When Al$_{3}$AsSb$_{2}$ [P-4m2] is calculated with DFT (PBE), the average electron effective mass is 0.11 m_e.

We ran DFT (LDA) on KSbO$_{2}$S [P4mm] (under +6.75% shear between [001] and [110]) (remark: doubtful) and found that its near-Fermi-level density of states (DOS, window half-width ≈ 0.2 eV) is 0.318 states/eV per atom.